- SnMnFe2 (I4mm): r2SCAN enthalpy of formation 0.11 eV per atom
- MoFeB (Pmma): r2SCAN enthalpy of formation -0.32 eV per atom
- MoK2H7 (C2/c): r2SCAN enthalpy of formation -0.21 eV per atom
- NpPaCs2S4 (P2/m): r2SCAN+rVV10 enthalpy of formation -1.82 eV per atom
- H2Cl2Br2 (P-1): r2SCAN+rVV10 enthalpy of formation -0.40 eV per atom
- PtCo2Nb (P4/mmm): r2SCAN enthalpy of formation -0.28 eV per atom
- Pt2CaBa2 (P4/mbm): r2SCAN enthalpy of formation -0.76 eV per atom
- Mg2(PO4)(OH)·3H2O (P2_1/c): r2SCAN enthalpy of formation -1.83 eV per atom